| crystal | system | theory | remark | result |
|---|---|---|---|---|
| the aqueous oxidation of the Ge-Ge bond of Ge(OH)2F-GeH3 (a cluster model of germanium) by H2O2 | 3 further explicit waters, etchant at 1 mol/L, multistep oxidation | ωB97M-V/C-PCM//B3LYP-D4 | this method missed its lab check; the change with temperature is unreliable; ωB97M-V's barriers for Ge and SiGe are far above those from measured etch rates | log10 of the Eyring rate per bond in s⁻¹ (80 °C, 1 mol/L of etchant) -4.4 |
| the reaction Al(CH3)2Cl* → Al(CH3)Cl* + CH3* on Al/Sc-terminated Al3Sc(111) precovered with 10.3 Sc per nm² | 1.16 nm² cell | RPBE//rev-vdW-DF2 | the barrier may be too high, as the path starts above the reactants' lowest state | energy of the transition state relative to the gas-phase reactant -1.32 eV |
| Li-substituted CdTe (F-43m, 1.56% Li occupancy on the Cd site, 2.3×10²⁰ cm⁻³) | periodic array of neutral dopants, at the undoped r2SCAN+rVV10 lattice, no spin-orbit coupling | TASK on r2SCAN geometries | not checked against measurements | dopant scattering potential for holes (rms matrix element times cell volume, between states 0.42 Å⁻¹ apart and 0.12 eV from the band edge) 27 eV Å³ |
| cubic boron nitride | Vac_B–O_N, charge +1, spin 3/2, about C3v symmetry, nucleus: B with 4 N at 1.56 Å, 3.82 Å from the atom with the most spin, mean of 6 alike | PBEsol on HSE06 geometries | a state with opposed spins is lower; not HSE06's ground state | isotropic ¹¹B hyperfine coupling a 0.44 MHz; axial ¹¹B hyperfine coupling b (A∥ = a + 2b) 0.33 MHz; quadrupole coupling eQVzz/h of ¹¹B 0.04 MHz; net spin on the atom (in its Voronoi cell) 0.005 electrons |